Simulation summary

In2Al2Se3Te3, ultrathin sheet / HSEsol (remark: doubtful) / ionization potential 5.88 eV
PbO, neutral O vacancy (V_O) in a sheet, calculated in a cell of 36 atoms / HSE06 hybrid DFT / ionization potential 3.45 eV